First-principles data

We ran HSE06 on Ba on In's site in InAl7N8 (Cm) (an ordered alloy) and found that its shortest Ba–N separation, defect charge -1 is 2.37 Å and its Δr(Ba) from the lattice site, q = -1 is 0.18 Å.